## La2ZnO4 (Pnma), interstitial Fe
r2SCAN meta-GGA results
net cell magnetic moment change ΔM for one added Fe atom: 4 μB